DFT results

Calculations on the point defect Cd(Sb) in tetragonal Hf2Ti2BiSb (I4mm, tetragonal) (site fraction 1/5) with HSE06 hybrid DFT yield a density of states within about 0.4 eV of the Fermi level of 0.514 states/eV per atom.
Calculations on the point defect Sn(Zn) in tetragonal CaZnIn5 (P4/mmm, tetragonal) (site fraction 1/4) with r2SCAN+D3(BJ) yield a density of states within about 0.4 eV of the Fermi level of 0.339 states/eV per atom.
Calculations on the neutral point defect V(La) (11-fold site) in monoclinic La2AgGa2 (C2/m, monoclinic) (supercell size: 30 atoms) with DFT (PBEsol) yield a density of states within about 0.4 eV of the Fermi level of 0.838 states/eV per atom.
With optPBE-vdW, we obtain for Sc7Cl12 (R-3) a density of states within about 0.4 eV of the Fermi level of 0.768 states/eV per atom.